Simulation summary

We ran PBEsol+SOC on Cr2CuNi [P4/mmm, no. 123] and found that its magnetic moment is 0.00 μB per atom.